Task: estimate the optPBE-vdW result for the (100) surface of Al3 Pt1 Ru2 (Cmmm, #65) (8.4 Å film) (remark: doubtful: it includes the strain energy of another functional's geometry).
Answer: surface energy 2.2 J/m²

Task: estimate the HSE result for the (010) surface of ordered Al₀.₈Ga₀.₂P₀.₆As₀.₄ (Cm, #8) (7.8 Å film).
Answer: surface energy 0.9 J/m²

Q: What does r²SCAN give for the (11-20) surface of RbSbTe2 (R3m) (6.7 Å film) (remark: doubtful: it includes the strain energy of another functional's geometry)?
A: The surface energy is 0.3 J/m².

Task: estimate the GGA-PBEsol result for the (001) surface of Ag1 As1 S1 (Pnma, #62) (14.8 Å film).
Answer: surface energy 0.8 J/m²

Task: estimate the PET-OMAD-S (machine-learned potential) result for the (001) surface of Bi1 Pd1 Te1 (P2₁3, #198) (13.3 Å film).
Answer: surface energy 0.5 J/m²

Task: estimate the vdW-DF-cx result for the (112̄0) surface of Ag1 S6 V3 (R3̄, #148) (10.9 Å film) (remark: doubtful: it includes the strain energy of another functional's geometry).
Answer: surface energy 0.5 J/m²

Q: What does DFT-LDA give for the (100) surface of Ag1 In8 (I4/mmm, #139) (14.7 Å film) (remark: doubtful: it includes the strain energy of another functional's geometry)?
A: The surface energy is 0.5 J/m².

Q: What does r²SCAN give for the (100) surface of Al2 Mg1 Pt5 (I4/mmm, #139) (4.0 Å film)?
A: The surface energy is 1.7 J/m².

Task: estimate the HSE result for the (100) surface of Nb2Ti3C5 (C2/m) (4.4 Å film) (remark: doubtful: it includes the strain energy of another functional's geometry).
Answer: surface energy 4.2 J/m²

Task: estimate the r2SCAN+SOC result for the (100) surface of F1 P1 Ru1 Sr1 (P4/nmm, #129) (6.0 Å film) (remark: doubtful: it includes the strain energy of another functional's geometry).
Answer: surface energy 1.4 J/m²

Task: estimate the DFT-LDA result for the (100) surface of Ca2 Mg1 Rh2 (P4/mbm, #127) (10.4 Å film) (remark: doubtful: it includes the strain energy of another functional's geometry).
Answer: surface energy 1.3 J/m²

Task: estimate the GGA-PBEsol result for the (001) surface of V2 W5 (C2/m, #12) (20.6 Å film).
Answer: surface energy 4.1 J/m²

Task: estimate the HSE result for the (100) surface of In3Ga2Te3Se2 (I4/mmm) (6.2 Å film) (remark: doubtful: it includes the strain energy of another functional's geometry).
Answer: surface energy 0.3 J/m²

Q: What does GGA-PBEsol give for the (110) surface of Al1 Au3 Mn2 (P4mm, #99) (7.1 Å film)?
A: The surface energy is 1.1 J/m².

Task: estimate the HSE result for the (100) surface of CrPd4Au4 (I4/mmm) (8.4 Å film) (remark: not the ground state; doubtful: it includes the strain energy of another functional's geometry).
Answer: surface energy 1.3 J/m²

Task: estimate the r2SCAN+rVV10 result for the (110) surface of Pd1 Pt3 W2 (Pmm2, #25) (9.0 Å film) (remark: doubtful: it includes the strain energy of another functional's geometry).
Answer: surface energy 2.5 J/m²

Q: What does r²SCAN give for the (001) surface of Ru5 Sc6 Sn1 (Immm, #71) (13.5 Å film)?
A: The surface energy is 2.2 J/m².

Task: estimate the HSE12s result for the (100) surface of ordered W₀.₇₅Mo₀.₂₅ (I4/mmm, #139) (4.5 Å film) (remark: doubtful: it includes the strain energy of another functional's geometry).
Answer: surface energy 3.5 J/m²

Q: What does HSE give for the (10-11) surface of Fe3Ga2 (R-3m) (6.7 Å film) (remark: doubtful: it includes the strain energy of another functional's geometry)?
A: The surface energy is 1.2 J/m².

Q: What does GGA-PBEsol give for the (112̄0) surface of ordered Rb₀.₅K₀.₅ZnP (P3̄m1, #164) (10.1 Å film)?
A: The surface energy is 0.5 J/m².

Q: What does HSE give for the (100) surface of Au1 Co1 Cu4 Sn6 (C2/m, #12) (18.7 Å film) (remark: doubtful: it includes the strain energy of another functional's geometry)?
A: The surface energy is 1.0 J/m².

Task: estimate the DFT-LDA result for the (112̄0) surface of Hf2 Mg3 (R3̄m, #166) (7.9 Å film) (remark: doubtful: it includes the strain energy of another functional's geometry).
Answer: surface energy 1.5 J/m²

Task: estimate the rev-vdW-DF2 result for the (101̄0) surface of Al3 Pd1 Rh2 Zr3 (P6̄2m, #189) (12.3 Å film) (remark: doubtful: it includes the strain energy of another functional's geometry).
Answer: surface energy 2.2 J/m²

Q: What does DFT-LDA give for the (110) surface of Cu3 Ni1 (P4/mmm, #123) (7.1 Å film) (remark: doubtful: it includes the strain energy of another functional's geometry)?
A: The surface energy is 2.2 J/m².

Q: What does GGA-PBEsol give for the (010) surface of La2NiGaSi2 (Imm2) (8.4 Å film)?
A: The surface energy is 1.4 J/m².

Task: estimate the BLYP result for the (101̄0) surface of B6 Sc2 Ti1 (P6/mmm, #191) (18.5 Å film) (remark: doubtful: it includes the strain energy of another functional's geometry).
Answer: surface energy 2.3 J/m²

Q: What does HSE give for the (100) surface of Zr2ZnAl (I4/mmm) (4.3 Å film) (remark: doubtful: it includes the strain energy of another functional's geometry)?
A: The surface energy is 1.7 J/m².

Task: estimate the r²SCAN result for the (110) surface of Au1 Bi1 Ca1 (F4̄3m, #216) (14.5 Å film).
Answer: surface energy 0.7 J/m²

Task: estimate the rVV10+SOC result for the (112̄0) surface of Ba1 Be1 H1 P1 (P3m1, #156) (17.9 Å film).
Answer: surface energy 0.7 J/m²

Q: What does PET-MAD-S 1.6 (machine-learned potential) give for the (001) surface of Co1 Ni2 Se4 (C2/m, #12) (5.3 Å film)?
A: The surface energy is 0.8 J/m².

Q: What does MACE-MPA-0 (machine-learned potential) give for the (010) surface of La6P5S (C2/m) (18.9 Å film)?
A: The surface energy is 1.3 J/m².

Q: What does PET-MAD-S 1.6 (machine-learned potential) give for the (101̄0) surface of Ga1 La1 Pd2 (P6₃/mmc, #194) (11.4 Å film)?
A: The surface energy is 1.5 J/m².